formula  space group  theory  average bond length from Rh to its 8 closest atoms [Å]
In₃Rh₅PdGd₃  No. 44  PBEsol  2.858